First-principles data

Within r²SCAN, La₈NiAu₂ [No. 12] is found to have a hyperbolic bandwidth of 0.00 eV and an absorptive part ε2 of the interband dielectric function averaged from 800 to 2500 nm of 54.

Within r²SCAN, chalcopyrite copper iron disulfide is found to have an average volume of copper atoms by Bader partitioning of 13.2 Å³, an average volume of iron atoms by Bader partitioning of 11.9 Å³ and an average volume of sulfur atoms by Bader partitioning of 23.5 Å³.